Simulation summary

| Crystal | Symmetry | Theory | Remark | Result |
|---|---|---|---|---|
| Sc5O2 | C2/m | DFT (r2SCAN) | the crystal is unstable | energy released upon reaction with solid Ni 1.37 eV per Ni atom |
| orthorhombic V6Si5(110) deposited on hexagonal Zr(0001) | - | r2SCAN+rVV10 | - | W_sep 4.06 J m-2; minimum atom–atom distance between film and substrate 2.56 Å; contact potential difference (CPD) 0.623 eV |
| La0.5Y0.5InO3/SrSnO3 on Sr0.5Pb0.5SnO3(001) | - | a dielectric-dependent hybrid + SOC | - | band offset VBM(La0.5Y0.5InO3) − VBM(SrSnO3) 0.761 eV; computed band gap Eg of La0.5Y0.5InO3 4.78 eV; computed band gap Eg of SrSnO3 4.22 eV |
| orthorhombic W2C(010) deposited on hexagonal Ti(0001), lattice match 2 | - | r2SCAN+rVV10 | - | W_sep 5.63 J m-2; minimum atom–atom distance between film and substrate 2.10 Å; contact potential difference (CPD) -0.0196 eV |
| wurtzite indium(III) antimonide | - | DFT (r2SCAN) | - | magnetization M 0.00 Bohr magnetons per atom |
| R3m GeTe(11-20) on I-42d AgAlTe2(101) | - | r2SCAN+rVV10 | - | W_sep 0.582 J m-2; minimum atom–atom distance between film and substrate 2.67 Å; potential step due to the interface dipole -0.210 eV |
| Pm-3m CsCl(100) on I4/mcm Ba3TiS5(001) | - | r2SCAN+rVV10 with HSE06 band edges | - | band offset VBM(CsCl) − VBM(Ba3TiS5) -2.85 eV; band offset CBM(CsCl) − CBM(Ba3TiS5) 1.54 eV |
| interface of Zn0.6875Cd0.3125Se with Zn0.125Mg0.875S0.3125Se0.6875, (001) orientation, at the in-plane lattice constant of Zn0.875Cd0.125Se | - | HSE06 + SOC | - | band offset CBM(Zn0.125Mg0.875S0.3125Se0.6875) − CBM(Zn0.6875Cd0.3125Se) 0.647 eV; band offset VBM(Zn0.6875Cd0.3125Se) − VBM(Zn0.125Mg0.875S0.3125Se0.6875) 0.918 eV; computed band gap Eg of Zn0.6875Cd0.3125Se 1.90 eV; computed band gap Eg of Zn0.125Mg0.875S0.3125Se0.6875 3.47 eV |